Simulation summary

α-cristobalite SiO2(101) with 4.9 single silanols per nm², band of the O-H stretch of weakly hydrogen-bonded OH bonded to Si (the lower in wavenumber of 2 such; one mode per cell) at the reacting site after the step Mg-O-H* + HfCl4 → Mg-O-HfCl3* + HCl (earlier: MgCp2 binds at O-H and loses Cp as CpH, then H2O replaces the grafted group's Cp with OH, releasing CpH), 1.6 nm² cell by rev-vdW-DF2 (remark: such values missed their lab check in r2SCAN+rVV10; the product may have lower forms) → harmonic wavenumber 3534 cm-1